At the r2SCAN level, an O atom (bonded to 2 In and 1 Ga; 2.73 Å from the defect) at an O vacancy holding two H (charge 0; as two H on metals; the missing O was bonded to 2 In and 1 Zn; nearest metals In at 2.1 Å, In at 2.1 Å, Zn at 2.2 Å, In at 3.2 Å and Zn at 3.2 Å) in amorphous 5:1:3 indium-gallium-zinc oxide (remark: such values missed their lab check; a learned potential made the glass) shows a C_Q(¹⁷O) of 3.73 MHz and a quadrupolar asymmetry parameter η_Q of 0.53.

According to HSE06, an unsaturated bond on a Ge atom bonded to three other Ge atoms, close to the interface of GeO₂ on Ge(001) (1.5 Å into the Ge from interface 2, total charge 0, reaction: Ge• + H2 → Ge-H + H) (remark: one path at one site in one model; the released atom ends up bonded, not free; the reactants have a lower arrangement; not checked against measurements) has a forward activation energy of 0.80 eV and a reaction energy, ΔE of 0.69 eV.